First-principles data

Tl₄Ca₄S₄Br₃Cl (R3m, rhombohedral) was studied in PET-OMat-S (machine-learned potential) (remark: doubtful: it includes the strain energy of another functional's geometry), where its mixing energy relative to CaTlSCl and CaTlSBr in the R3m structure equals 0.005 meV/atom.